| compound | symmetry | system | method | remark | result |
|---|---|---|---|---|---|
| clean Ru(0001) | - | C atom (bonded to 2 H and 2 C) of intact adsorbed (2,4-dimethylpentadienyl)(ethylcyclopentadienyl)ruthenium, areal coverage of 0.99 per square nanometer | r2SCAN+rVV10 | partly dissociated, with a bond stretched by over 18% | shortest C–H bond 1.09 Å; d_max(C–H) 1.10 Å; lower end of the C–C bond-length range 1.50 Å; d_max(C–C) 1.52 Å; height relative to the topmost heavy atom of the surface before adsorption 4.0 Å |
| gas-phase dissociative ionization e⁻ + Ir(EtCp)(CO) → Ir(EtCp) + CO⁺ + 2 e⁻ | - | - | ωB97M-V//ωB97X-D3(BJ) | not checked against measurements; a ground state's spin is unsure | 0 K thermochemical limit for the reaction 17.00 eV |
| MoSi₂ | I4/mmm | [100](010) slip, d = 1.60 Å between the atomic planes on either side of the cut | DFT-r2SCAN | - | modulus of the Burgers vector for this slip 3.202 Å |
| 2H-WSe₂ | - | Hᵢ, 2H polytype, at the measured lattice, charge +1, atom: Se with 3 W at 2.53 to 2.55 Å, 2.6 Å from the defect | DFT-r2SCAN | - | ground-state Bader charge of Se -0.49 e; Bader charge difference Δq of Se (defective minus pristine crystal) 0.05 e |
| low-density a-InGaZnO₄ (ρ = 5.24 g/cm³) | - | Ga atom (bonded to 4 O; 3.81 Å from the defect) at an O vacancy holding one H (charge -1; as H on metal; the missing O was bonded to 1 In, 1 Ga and 1 Zn; nearest metals Zn at 1.5 Å, Ga at 1.9 Å, In at 2.2 Å, Zn at 2.7 Å and In at 3.1 Å) | DFT-r2SCAN | not checked against measurements; a learned potential made the glass; metals trap two of the electrons, and in HSE06 such forms are almost never as stable as charge +1; without the cell's charged background, about 0.2 eV higher per unit of positive charge; with the core hole its sign may differ | initial-state contribution to the Ga 1s binding energy shift from the average over Ga atoms in the defect-free film -0.27 eV; change in the atom's initial-state Ga 1s binding energy on introducing the defect -0.35 eV |
| Ru(cyclo[CH2CHCHCHCHCH])(C6H6) adsorbed on Ru/Si-terminated CsCl-type RuSi(110) | - | - | rev-vdW-DF2 | this method missed its lab check | energy of formation from Ru(s), CH₄(g) and H₂(g) 12.44 eV |
| S at the Rh(111)/3C-SiC(111) coincidence interface with Si-terminated SiC | - | one solute per 0.75 nm² of interface, lattice-matched at 4:3 surface cells with a 30° twist, mismatch strain of 0.7% and 0.7% taken up by SiC | RPBE | not checked against measurements; an idealized interface, with no sites tried inside the SiC | E_seg,min (from a bulk Rh substitutional site, negative if bound) -0.63 eV |
| zinc blende GaN with Y on 41.7% of the cation sites | - | stress-free, one quasi-random Ga28Y20N48 cell | r2SCAN+rVV10 | - | mean net Bader charge of Ga 1.58 e; mean net Bader charge of Y 1.96 e; mean net Bader charge of N -1.74 e |
| hydroxylated β-Ga2O3(010), with 5.8 terminal OH and 5.8 bridging OH per nm², after replacing 11.6 OH per nm² by Br | - | reaction OH(surface) + 1/2 Br2(g) → Br(surface) + 1/2 O2(g) + 1/2 H2(g), 1.37 nm² cell | HSE06//r2SCAN+rVV10 | not checked against measurements; a rebuilt layer, which a real surface needn't reach | mean ΔE_rxn from zero up to this coverage 1.99 eV |
| gaseous CuCl(C2H4) | - | name: chloro(ethylene)copper | ωB97X-D3(BJ) | - | ZPVE 1.497 eV; harmonic frequency of the softest vibrational mode 80 cm-1; highest harmonic vibrational frequency 3257 cm-1 |
| gaseous TeMe(vinyl) | - | name: methyl(vinyl)tellurium | r2SCAN-D4//ωB97X-D3(BJ) | not checked against measurements | vertical IP 7.63 eV; IE_ad 7.57 eV |
| gas-phase dissociation NHSiMe3 → (CH3)3SiN + H | - | parent molecule: trimethylsilylaminyl radical | CCSD(T)//ωB97X-D3(BJ) | not checked against measurements | bond dissociation energy at 0 K 4.08 eV |